Simulation summary

At the r2SCAN+SOC level, the point defect Ca_Sc in K₂ScRuO₆ (No. 225) (site fraction 1/4) shows a substitution energy of 3.49 eV.
According to r2SCAN meta-GGA, Mg substituting for Ge in half-Heusler TiPtGe (F-43m) (1 in 8) has a net μ_spin per cell of 2 μ_B and a largest single-site spin moment (m_max) of 0.629 μ_B.